Simulation summary

Within LC-ωPBE-D3(BJ)/SMD//B3LYP-D4, Si–Si bond rupture on H₂O attack in aqueous medium (silicon represented by the cluster Si(SiH₃)(OH)₂–SiH₃) (competing associative path, not the lowest found, 4 extra explicit waters, pure water) (remark: this method missed its lab check) is found to have a Gibbs energy barrier at 25 °C (largest rise from the reactants or any minimum reached first) of 102.8 kJ/mol. Within ωB97M-V/SMD//B3LYP-D4, the Ga(OH)₂(H₂O)-AsH₂ + H₂O₂ reaction in water (Ga–As bond oxidation, cluster model of GaAs) (1 further explicit water, etchant at 1 mol/L, a second alternative to the lowest path found, multistep oxidation) (remark: this method missed its lab check; probably too high, as this functional overestimates saddles with a long O-O bond; the metal has fewer neighbors than in many solids, so may react far more easily than its film; the metal may hold too few waters; ωB97M-V's barriers on metals are below measured ones) is found to have a Gibbs energy barrier at 25 °C (largest rise from the reactants or any minimum reached first) of 119.7 kJ/mol. the aqueous cleavage of the Ge-Ge bond of Ge(OH)F2-GeH3 (a cluster model of germanium) by water (3 further explicit waters, in pure water, associative path) was studied in LC-ωPBE-D3(BJ)/SMD//B3LYP-D4 (remark: this method missed its lab check; ωB97M-V's barriers for Ge and SiGe are far above those from measured etch rates), where its Gibbs energy barrier at 25 °C (largest rise from the reactants or any minimum reached first) equals 190.2 kJ/mol and its log10 of the Eyring rate per bond in s⁻¹ (25 °C, in pure water) equals -20.5. Al–N bond breaking in AlF₂(H₂O)-NHAl(OH)₂(H₂O) (AlN model cluster) by H₂O₂(aq) with its O–O bond retained (3 addl. explicit H2O, 1 M etchant, alt. path (not lowest found), ligand association at the metal first) was studied in r2SCAN-D4/SMD//B3LYP-D4 (remark: this method missed its lab check; rough, as a constrained structure stands in for a saddle; the metal has fewer neighbors than in many solids, so may react far more easily than its film; the metal may hold too few waters; ωB97M-V's barriers on metals are below measured ones; forms with a further bridge, which can be much lower, were left out), where its Gibbs energy barrier at 25 °C (largest rise from the reactants or any minimum reached first) equals 62.2 kJ/mol. Within r2SCAN-D4/SMD//B3LYP-D4, the aqueous oxidation of the Si-H bond of Si(OSiH3)(SiH3)2-H (a cluster model of silicon's native oxide) by peracetic acid with HF (microsolvated with 3 more H2O, 1 mol/L etchant, pre-formed etchant complex, alternative route, oxidation in a single step) (remark: this method missed its lab check) is found to have a Gibbs energy barrier at 25 °C (largest rise from the reactants or any minimum reached first) of 79.5 kJ/mol. the aqueous cleavage of the Si-Si bond of SiH(SiH3)2-SiH3 (a cluster model of silicon) by F⁻ (2 further explicit waters, etchant at 1 mol/L, an alternative to the lowest path found, direct path with no adduct) was studied in ωB97M-V/C-PCM//B3LYP-D4 (remark: this method missed its lab check; rough, as a constrained structure stands in for a saddle), where its Gibbs energy barrier at 25 °C (largest rise from the reactants or any minimum reached first) equals 96.7 kJ/mol. Within r2SCAN-D4/SMD//B3LYP-D4, the aqueous cleavage of the Si-Si bond of SiH(OSiH3)2-SiH3 (a cluster model of silicon's native oxide) by acid hydrolysis with H3O⁺ (microsolvated by 3 additional H2O, c(etchant) = 1 mol/L, direct path without an adduct) (remark: this method missed its lab check; probably too high, as the hydronium must stay beside the bond) is found to have a Gibbs energy barrier at 25 °C (largest rise from the reactants or any minimum reached first) of 149.2 kJ/mol and a log10 of the Eyring rate per bond in s⁻¹ (25 °C, 1 mol/L of etchant) of -13.3. Si–N bond cleavage in Si(NHSiH₃)F₂-NHSiH₃ (silicon nitride cluster model) via acid hydrolysis with aqueous H₃O⁺ (3 extra explicit H2O, [etchant] = 1 M, second alternative to the lowest path found, associative) was studied in ωB97M-V/C-PCM//B3LYP-D4 (remark: this method missed its lab check; ωB97M-V's Si-N barriers are far below those from measured etch rates), where its Gibbs energy barrier at 25 °C (largest rise from the reactants or any minimum reached first) equals 67.7 kJ/mol. the Si-Si bond oxidation of SiH₃-SiH₃ (silicon cluster model) by H₂O₂ in aqueous solution (with 2 more explicit water molecules and 1 mol dm⁻³ etchant, oxidation in more than one step, not the most favourable route found) was studied in LC-ωPBE-D3(BJ)/SMD//B3LYP-D4 (remark: this method missed its lab check; a structure keeps a stray imaginary mode), where its Gibbs energy barrier at 25 °C (largest rise from the reactants or any minimum reached first) equals 134.3 kJ/mol. Within r2SCAN-D4/SMD//B3LYP-D4, Ga–O bond cleavage in GaCl₂(H₂O)-OGa(OH)₂(H₂O) (a cluster model of Ga₂O₃) by OH⁻ in aqueous solution (1 M etchant, +3 explicit H2O, hydrolytic cleavage) (remark: this method missed its lab check; the metal has fewer neighbors than in many solids, so may react far more easily than its film; the metal may hold too few waters; ωB97M-V's barriers on metals are below measured ones; forms with a further bridge, which can be much lower, were left out) is found to have a Gibbs energy barrier at 25 °C (largest rise from the reactants or any minimum reached first) of 27.8 kJ/mol and a log10 of the Eyring rate per bond in s⁻¹ (25 °C, 1 mol/L of etchant) of 7.9. aqueous-phase silicon–oxygen bond scission by H₂F₃⁻ in silicon oxynitride modeled as the Si(NH₂)₂(OH)-OSiH₃ cluster (3 extra explicit H2O, [etchant] = 1 M, associative alternative to the lowest pathway found) was studied in r2SCAN-D4/SMD//B3LYP-D4 (remark: this method missed its lab check), where its Gibbs energy barrier at 25 °C (largest rise from the reactants or any minimum reached first) equals 90.2 kJ/mol. Within r2SCAN-D4/SMD//B3LYP-D4, the reaction of water with Ge(OH)₃-OSiH₃ (SiGe oxide cluster model) that breaks the Ge–O bond in aqueous solution (pure water, 6 explicit water molecules added, via the associative pathway) (remark: this method missed its lab check) is found to have a Gibbs energy barrier at 25 °C (largest rise from the reactants or any minimum reached first) of 34.6 kJ/mol and a log10 of the Eyring rate per bond in s⁻¹ (25 °C, in pure water) of 6.7. hydrolysis of the Mo–O bond in the MoO₃ cluster model MoO₂(OH)-OMoO₂OH by H2O in aqueous solution (hydrolysis pathway, in pure water, 4 extra water molecules treated explicitly) was studied in LC-ωPBE-D3(BJ)/SMD//B3LYP-D4 (remark: this method missed its lab check; the metal has fewer neighbors than in many solids, so may react far more easily than its film; the metal may hold too few waters; ωB97M-V's barriers on metals are below measured ones; forms with a further bridge, which can be much lower, were left out), where its Gibbs energy barrier at 25 °C (largest rise from the reactants or any minimum reached first) equals 24.7 kJ/mol and its log10 of the Eyring rate per bond in s⁻¹ (25 °C, in pure water) equals 8.5. the aqueous cleavage of the Ge-Si bond of GeH2-Si on an edge of a ten-atom cage cut from silicon and capped with H, as on a (100) face, with Si elsewhere (a cluster model of SiGe) by water (3 further explicit waters, in pure water, direct path with no adduct) was studied in r2SCAN-D4/SMD//B3LYP-D4 (remark: this method missed its lab check; rough, as its top isn't a saddle; ωB97M-V's barriers for Ge and SiGe are far above those from measured etch rates), where its Gibbs energy barrier at 25 °C (largest rise from the reactants or any minimum reached first) equals 177.6 kJ/mol and its log10 of the Eyring rate per bond in s⁻¹ (25 °C, in pure water) equals -18.3. Within ωB97M-V/C-PCM//B3LYP-D4, the aqueous reaction of the HF₂⁻ ion with GeF₃-NH₂ (a model cluster for the oxidised surface of germanium nitride) that breaks the Ge–N bond (3 additional explicit water molecules, 1 M etchant, associative mechanism) (remark: this method missed its lab check; another path, with a much lower barrier, may be taken instead) is found to have a Gibbs energy barrier at 25 °C (largest rise from the reactants or any minimum reached first) of 62.4 kJ/mol and a log10 of the Eyring rate per bond in s⁻¹ (25 °C, 1 mol/L of etchant) of 1.9. the aqueous-phase reaction of HF₂⁻ with Ge(GeH₃)(OH)₂-GeH₃ (Ge cluster model) that breaks the Ge-Ge bond (6 additional explicit water molecules, 1 M etchant, associative mechanism) was studied in PBE0-D3(BJ)/SMD//B3LYP-D4 (remark: this method missed its lab check; ωB97M-V's barriers for Ge and SiGe are far above those from measured etch rates), where its Gibbs energy barrier at 25 °C (largest rise from the reactants or any minimum reached first) equals 117.2 kJ/mol and its log10 of the Eyring rate per bond in s⁻¹ (25 °C, 1 mol/L of etchant) equals -7.7. the aqueous cleavage of the Si-O bond of Si(OH)F2-OSiH3 (a cluster model of SiO2) by H3PO4 (4 further explicit waters, etchant at 1 mol/L, associative path) was studied in PBE0-D3(BJ)/SMD//B3LYP-D4 (remark: this method missed its lab check), where its Gibbs energy barrier at 25 °C (largest rise from the reactants or any minimum reached first) equals 49.3 kJ/mol and its log10 of the Eyring rate per bond in s⁻¹ (25 °C, 1 mol/L of etchant) equals 4.2. Within PBE0-D3(BJ)/SMD//B3LYP-D4, Si–Si bond scission by HF₂⁻ in water for the silicon model cluster SiH(SiH₃)₂–SiH₃ (no extra explicit H2O, [etchant] = 1 M, alternative associative pathway, not the lowest found) (remark: this method missed its lab check; with so few waters the barrier may be far off) is found to have a Gibbs energy barrier at 25 °C (largest rise from the reactants or any minimum reached first) of 97.8 kJ/mol. Within r2SCAN-D4/SMD//B3LYP-D4, the aqueous cleavage of the Si-O bond of Si(OSiH3)(OH)2-OH (a cluster model of SiO2) by H3PO4 with H3O⁺ (3 further explicit waters, etchant at 1 mol/L, its parts already together, a second alternative to the lowest path found, associative path) (remark: this method missed its lab check) is found to have a Gibbs energy barrier at 25 °C (largest rise from the reactants or any minimum reached first) of 65.5 kJ/mol. Within PBE0-D3(BJ)/SMD//B3LYP-D4, the aqueous oxidation of the Ge-Si bond of Ge(OH)3-SiH3 (a cluster model of SiGe) by H2O2 with F⁻ (3 further explicit waters, etchant at 1 mol/L, its parts already together, an alternative to the lowest path found, multistep oxidation) (remark: this method missed its lab check; ωB97M-V's barriers for Ge and SiGe are far above those from measured etch rates) is found to have a Gibbs energy barrier at 25 °C (largest rise from the reactants or any minimum reached first) of 72.7 kJ/mol. Within ωB97M-V/C-PCM//B3LYP-D4, the aqueous cleavage of the Si-N bond of Si(NH2)2(OH)-NHSiH3 (a cluster model of silicon nitride) by H3PO4 (2 further explicit waters, etchant at 1 mol/L, an alternative to the lowest path found, associative path) (remark: this method missed its lab check; rough, as a constrained structure stands in for a saddle; ωB97M-V's Si-N barriers are far below those from measured etch rates) is found to have a Gibbs energy barrier at 25 °C (largest rise from the reactants or any minimum reached first) of 68.9 kJ/mol. Within r2SCAN-D4/SMD//B3LYP-D4, the wet-etch step in which liquid water breaks the Si-C bond of SiF₃-CH₂Si(OH)₃ (cluster model for SiC or SiCO) (pure water, 3 explicit water molecules added, via the associative pathway) (remark: this method missed its lab check) is found to have a Gibbs energy barrier at 25 °C (largest rise from the reactants or any minimum reached first) of 134.3 kJ/mol and a log10 of the Eyring rate per bond in s⁻¹ (25 °C, in pure water) of -10.7. the aqueous cleavage of the Si-As bond of SiH2(OH)-AsH2 (a cluster model of arsenic-doped silicon) by water (helped by NH3) (3 additional explicit water molecules, 1 M etchant, associative mechanism) was studied in PBE0-D3(BJ)/SMD//B3LYP-D4 (remark: this method missed its lab check), where its Gibbs energy barrier at 25 °C (largest rise from the reactants or any minimum reached first) equals 48.4 kJ/mol and its log10 of the Eyring rate per bond in s⁻¹ (25 °C, 1 mol/L of etchant) equals 4.3. the B-O bond-breaking reaction in wet etching of borosilicate glass (modeled as a B(OH)₂-OSi(OH)₃ cluster) by aqueous HF (6 additional explicit water molecules, 1 M etchant, associative mechanism) was studied in LC-ωPBE-D3(BJ)/SMD//B3LYP-D4 (remark: this method missed its lab check), where its Gibbs energy barrier at 25 °C (largest rise from the reactants or any minimum reached first) equals 48.9 kJ/mol and its log10 of the Eyring rate per bond in s⁻¹ (25 °C, 1 mol/L of etchant) equals 4.2.